Computed values

HSE06 + SOC run on zinc cyanamide (space group #166), conduction-band electrons finished: thermopower at 300 K for a doping level of 1e+18 cm⁻³ = -535 μV/K, thermopower at 300 K for a doping level of 1e+19 cm⁻³ = -339 μV/K, thermopower at 300 K for a doping level of 1e+20 cm⁻³ = -156 μV/K, thermopower at 300 K for a doping level of 1e+21 cm⁻³ = -42 μV/K